Simulation summary

rev-vdW-DF2 predicts that the reaction Ru(C2H5)Cp(CO)* → Ru(C2H5)(CO)* + (Cp)* on Ru(10-15) (remark: the barrier may be too low, as DFT didn't follow the whole path; the barrier may be far too high, as the path may not begin at the reactant's lowest pose) has a Ru-C distance in the transition state (breaking bond) of 2.65 Å, a magnitude of the transition state's imaginary frequency (rigid slab) of 58 cm-1, a net Bader charge on the adsorbate in the transition state of -0.63 e and a zero-point correction to the forward barrier of 0.00 eV. r²SCAN + T-matrix and Boltzmann transport predicts that a vacancy on N's site in beta-Si3N4 (2c (on the threefold axis) N site, charge +1, no free-carrier scattering, 1e20 defects/cm³, 300 K, relaxation-time approximation) (remark: this method missed its lab check on dopants that give free carriers; the defect's scattering is probably a little low; this method makes the pure crystal's conductivity far too high; a lower structure may have been missed; this charge state may not be the stable one) has a phonon frequency (below which 50% of the heat is carried) of 3.3 THz and a phonon mean free path (below which 50% of the heat is carried) of 380 nm. r²SCAN+rVV10 with HSE06 band edges predicts that a Ta_Sn center in α-SnO (space group P4/nmm) (in the growth that favours it most, with chemical potentials relative to the elements of -3.77 eV for Ta and 0 eV for Sn) (remark: an unsure finite-size correction; the defect may not keep this charge in a larger cell; not checked against measurements) has a formation energy with Fermi level at valence band top (charge +3) of 4.21 eV. r²SCAN on r²SCAN+rVV10 geometries gives a surface Co atom (bonded to 7 Si, and to Sn of the adsorbate; 0.4 Å below the adsorbate-free surface's top heavy atom) beside reacted Sn(NMe2)4 (split into C6H18N3Sn (on Co and Si) and C2H6N (on Si)) on clean Si-Co-Si trilayer-terminated CoSi2(111) (coverage 0.91 per nm²) (remark: other products may be lower) a Bader charge of Co (ground state) of -0.90 e and a Bader charge of Co (with the core hole, counting its charge) of -0.65 e. ωB97M-V/SMD//B3LYP-D4 predicts that the aqueous cleavage of the Si-N bond of Si(OH)2F-NHSiH3 (a cluster model of silicon nitride) by F⁻ (3 further explicit waters, etchant at 1 mol/L, associative path) (remark: this method missed its lab check) has an electronic energy of the third intermediate relative to the separated reactants (adduct) of -42.3 kJ/mol, an electronic energy of the fourth transition state relative to the separated reactants (Si-N breaks) of -39.7 kJ/mol and an electronic energy of the product complex relative to the separated reactants of -99.4 kJ/mol. r²SCAN-D4//ωB97X-D3(BJ) gives the gas-phase dissociative electron attachment e⁻ + HfCl3(dmp) → HfCl3⁻ + dmp (dmp: 3-dimethylaminopropyl) (remark: not checked against measurements) a thermochemical threshold energy at 0 K of 2.77 eV. binary-encounter-Bethe (BEB) theory on Hartree-Fock orbitals with an ωB97M-V threshold predicts that gaseous CF3CH=CHF (name: (E)-1,3,3,3-tetrafluoropropene) has a peak total electron-impact ionization cross section of 8.64 Å². scalar-relativistic ωB97M-V predicts that the isolated neutral Al–Zn diatomic system (lowest electronic state found, relative to the separate atoms) (remark: not checked against measurements) has an interaction energy (0.5 Å apart) of 769.6 eV, an interaction energy (0.6 Å apart) of 450.0 eV, an interaction energy (0.7 Å apart) of 270.4 eV, an interaction energy (0.8 Å apart) of 159.1 eV, an interaction energy (0.9 Å apart) of 96.02 eV and an interaction energy (1 Å apart) of 60.32 eV. r²SCAN-D4/SMD//B3LYP-D4 gives the aqueous cleavage of the Ge-Ge bond of Ge(GeH3)(SiH3)(OH)-GeH3 (a cluster model of SiGe) by F⁻ (3 further explicit waters, etchant at 1 mol/L, direct path with no adduct) (remark: this method missed its lab check; the change with temperature is unreliable; ωB97M-V's barriers for Ge and SiGe are far above those from measured etch rates) a log10 of the Eyring rate per bond in s⁻¹ (80 °C, 1 mol/L of etchant) of -6.6. transition-state theory with Eckart tunneling on ωB97M-V//ωB97X-D3(BJ) predicts that gas-phase ligand exchange between Rh(CH2CHCH2)3 and AlH(CH3)2 to form RhH(CH2CHCH2)2 and Al(CH2CHCH2)(CH3)2 (remark: not checked against measurements) has a log10 of the rate constant in cm³ molecule⁻¹ s⁻¹ (100 °C, high-pressure limit) of -18.1, a log10 of the rate constant in cm³ molecule⁻¹ s⁻¹ (200 °C, high-pressure limit) of -17.6, a log10 of the rate constant in cm³ molecule⁻¹ s⁻¹ (300 °C, high-pressure limit) of -17.2 and a log10 of the rate constant in cm³ molecule⁻¹ s⁻¹ (400 °C, high-pressure limit) of -16.9. HSE gives an O vacancy near the interface of orthorhombic Hf0.5Zr0.5O2(100) on amorphous Al2O3 (0.0 Å into the amorphous Al2O3 from interface 1, at a site bonded to 2 Al + 1 Hf + 1 Zr) (remark: one site in one model; this method missed its lab check) a vertical level above valence band of orthorhombic Hf0.5Zr0.5O2 (charge +1 to 0) of 5.50 eV, a relaxation energy after the vertical transition (charge +1 to 0) of 1.01 eV, a vertical level above valence band of orthorhombic Hf0.5Zr0.5O2 (charge 0 to +1) of 3.33 eV, a relaxation energy after the vertical transition (charge 0 to +1) of 1.16 eV and a mass-weighted displacement ΔQ between the charge states (+1/0) of 3.0 amu^½ Å. RPBE gives diffusion of the Ni self-interstitial along the coincidence interface of Si-terminated NiSi2(111) with Ta-terminated WC-type TaN(0001) (matched at 7:12 surface cells, rotated by 10.9°, TaN strained by -1% and -1%) (remark: the same calculation in r2SCAN missed its lab check; an idealized interface; a path might leave an antisite behind) a migration barrier (along [-101]) of 1.36 eV, a migration barrier (along [1-21]) of 1.36 eV, a migration barrier in the easiest direction minus the bulk's of -0.05 eV and a migration barrier in the easiest direction minus the bulk's, plus the segregation energy of -1.76 eV. r²SCAN+rVV10//rev-vdW-DF2 predicts that the reaction Al(CH3)2Br* → Al(CH3)Br* + CH3* on Al-terminated γ-TiAl(110) (remark: this method puts whole depositions too far uphill; the slab's lower magnetic state isn't used) has a reaction energy (each species adsorbed separately) of 0.07 eV. PBE0-D3(BJ)/SMD//B3LYP-D4 gives the aqueous cleavage of the Si-C bond of Si(OH)3-CH2SiH3 (a cluster model of SiC or SiCO) by HF with H3O⁺ (3 further explicit waters, etchant at 1 mol/L, its parts already together, dissociative path) (remark: this method missed its lab check; the change with temperature is unreliable) a log10 of the Eyring rate per bond in s⁻¹ (80 °C, 1 mol/L of preassociated etchant) of -10.2. GGA-PBEsol predicts that wurtzite GaN alloyed with B at 8.33% of the cation sites ((0001) film at -2% biaxial strain, one quasi-random Ga44B4N48 cell, single domain) (remark: the same calculation in r2SCAN+rVV10 missed its lab check) has a piezoelectric constant d33,f of a clamped film (along its normal) of 0.75 pm/V. r²SCAN+rVV10 predicts that the reaction Mo(PhEt)2 → C16H19Mo* + H* (by C-H scission, with the H going to the surface's N; Mo(PhEt)2 = bis(ethylbenzene)molybdenum) on clean TiN(100) (1.16 nm² cell) (remark: this method missed its lab check on barriers; a structure isn't fully relaxed; crowded by its periodic images) has a transition-state energy (relative to the separated reactants) of -0.09 eV.